r²SCAN run on W₃PN₂ (space group R32, #155) (remark: doubtful: the cell and its end members may not have kept one structure) finished: mixing energy relative to WN and WP in the P6̄m2 structure = 250.1 meV atom⁻¹